DFT results

| compound | symmetry | functional | ΔH<sub>mix</sub> relative to K<sub>4</sub>HClBr<sub>2</sub> (P2/m) and Rb<sub>4</sub>HClBr<sub>2</sub> (P2/m) [meV atom⁻¹] |
|---|---|---|---|
| Rb<sub>7</sub>KH<sub>2</sub>Cl<sub>2</sub>Br<sub>4</sub> | Cm | GGA-PBEsol | 2.526 |